crystal & method & remark & result \\
\hline
lanthanum oxysulfide (0001) (P3̄m1) on top of Ba₄As₂O(001) (I4/mmm) & r2SCAN+rVV10 & - & work of separation 0.59 J/m^2; shortest interatomic distance across the interface 2.56 Å; interface dipole potential step ΔV -0.12 eV \\
silver gallium selenide (101) (I4̄2d) on top of cadmium germanium arsenide (101) (I4̄2d), coincidence cell 2 & r2SCAN+rVV10 & - & work of separation 0.70 J/m^2; shortest interatomic distance across the interface 2.40 Å; interfacial dipole shift 0.09 eV \\
tantalum nitride (100) (Fm3̄m) on top of tellurium dioxide (101) (P4₁2₁2) & r2SCAN+rVV10 & this method failed a lab check: work of separation & work of separation 1.96 J/m^2 \\
silver(111)/TaN-terminated tantalum nitride (101̄1) (tungsten carbide type) interface & r2SCAN+rVV10 & - & work of separation 1.96 J/m^2; work of adhesion (lesser of the work of separation and twice the metal surface energy) 1.96 J/m^2; wetting angle 54 °; interface distance d_int 2.46 Å \\